First-principles data

At the PBEsol level, YNi2Ga (space group P63/mmc) shows a lowest Γ-point phonon frequency excluding acoustic modes (imaginary reported as negative) of 79.12 cm-1.
At the PBEsol level, C3GeSi3Sn (space group Amm2, #38) shows a formation energy per atom of 0.25 eV/atom.
According to r2SCAN, PtSi2Ti2 (1 0 0) (space group P4/mbm, #127) (t_film = 15.4 Å) has a D(E) averaged from about 0.2 eV below to about 0.2 eV above E_F of 0.625 states/eV per atom.
At the optB86b-vdW level, a substitutional As impurity at the Cr site (As_Cr) in cubic Laves phase Cr2Ti (1 out of 16) (remark: doubtful: the average over energy may be far from the value at the Fermi level itself, and can even change the other way) shows a D(E) averaged from about 0.4 eV below to about 0.4 eV above E_F of 0.815 states/eV per atom.